Calculated properties

Crystal, Space group, Theory, Elastic stiffness constant C11 [GPa], Elastic stiffness constant C12 [GPa], Elastic stiffness constant C13 [GPa], Elastic stiffness constant C33 [GPa], Elastic stiffness constant C44 [GPa], Elastic stiffness constant C66 [GPa]
HgZnTe2, P-4m2, r2SCAN+rVV10, 76.1, 25.8, 40.4, 62.9, 24.5, 11.0